Calculations on monoclinic ZnHg2Se3 in Cm, No. 8 with PET-OMat-S+D3(BJ) (machine-learned potential) yield a bulk modulus B of 52 GPa. With r²SCAN, we obtain for BeCdSn2P4 in I-4 a bulk modulus B of 72 GPa. Calculations on cubic Ca3Cu4Ga4 in I-43m, No. 217 with PBEsol yield a bulk modulus B of 73 GPa. Calculations on tetragonal Co2Pt2Ni4Si3Ge in I4mm, No. 107 with PET-OMat-S (machine-learned potential) yield a bulk modulus B of 194 GPa. Calculations on rhombohedral Co3Cu2Al2 in R3m, No. 160 with MACE-MPA-0 (machine-learned potential) yield a bulk modulus B of 142 GPa. With PBEsol, we obtain for rhombohedral IrCu3 in R-3m, No. 166 a bulk modulus B of 215 GPa. Calculations on tetragonal Ba4LiAg3Cu4As8 in I-42m, No. 121 with SevenNet-0 (machine-learned potential) yield a bulk modulus B of 64 GPa. With PBEsol, we obtain for hexagonal Sr2LaAg6 in P6/mmm, No. 191 a bulk modulus B of 51 GPa. Calculations on tetragonal Ta2VFe in P4/mmm, No. 123 with PET-OMat-S (machine-learned potential) yield a bulk modulus B of 194 GPa. With r²SCAN, we obtain for orthorhombic Li4Ba2As3P in Amm2, No. 38 a bulk modulus B of 42 GPa. Calculations on rhombohedral NaLiCaMgBr6 in R3, No. 146 with PET-MAD-S 1.6 (machine-learned potential) yield a bulk modulus B of 24 GPa. Calculations on monoclinic ordered Hf0.4Zr0.6C in C2/m, No. 12 with SevenNet-0 (machine-learned potential) yield a bulk modulus B of 246 GPa.